Hf4 Se5 Ta1 Te5 (P3m1), neutral Te vacancy (V_Te) (site 3 of 5), 45-atom cell by r²SCAN+D3(BJ) (remark: doubtful: the cells may differ in a second way, such as a distortion that only some of them made, so their differences needn't come from the stated change) → density of states N(E) averaged over approximately E_F ± 0.4 eV 0.316 states/eV per atom
Bi3 O6 Sc1 (P2₁/c) by SevenNet-l3i5 (machine-learned potential) (remark: without LO-TO splitting) → ω_max(Γ) 528 cm^-1
O4 Ti1 W1 (P2₁), (001) face, 10.1 Å film by PBEsol → valence band maximum below the vacuum level 6.05 eV
Ag4 Br1 Cl2 I1 (I-4) by PET-OMAD-S (machine-learned potential) → B_0 36 GPa
As1 Cu1 Ge1 Se1 (R3m), neutral Cu-on-As antisite defect (Cu_As), 28-atom cell, from the pure elements by r²SCAN → formation energy E_f 1.09 eV
CsHgFCl2 (P21/m) by r²SCAN → calculated largest E_g near the Fermi energy 3.005 eV, calculated energy gap between occupied and unoccupied states 3.005 eV
Hf1 Pb1 Se4 Tl2 (C2/c), neutral Pb-on-Tl antisite defect (Pb_Tl), 32-atom cell, from the pure elements by PBEsol → formation energy E_f 0.91 eV
Cd5 Te6 Zn1 (P31m), (10-10) face, 13.6 Å film by PBEsol → calculated energy gap 1.40 eV